largely disordered Zr3Ti–ZrO2 interface, with 7 interfacial O atoms per nm² by r²SCAN (remark: a learned potential made the glass; this method failed its lab check) => effective work function 3.478 eV
film of Pd (001) on NaTaO3 (120) by r2SCAN+rVV10 (remark: this method failed a lab check: a work of adhesion's change between two substrates) => separation work 0.93 J m-2, metal–substrate work of adhesion W_a (not exceeding 2σ_metal) 0.93 J m-2, contact angle θ 124 deg